Simulation summary

crystal  system  theory  remark  binding energy before reaction (negative if bound) [eV]  reaction energy from separated reactants to separated products [eV]  energy of reaction from isolated reactants to adsorbed products, before any product desorbs [eV]  desorption energy of the gaseous product [eV]
H-covered Si(110)  reaction Si2H6(g) + H* → SiH3* + SiH4(g) (exchange with a surface group; the molecule's Si atom gives one of its own H atoms to the leaving group, and takes the surface's) at a surface Si atom, 1.25 nm² cell  HSE06-D3(BJ)//r²SCAN+rVV10  not checked against measurements  -0.33  -0.30  -0.53  0.23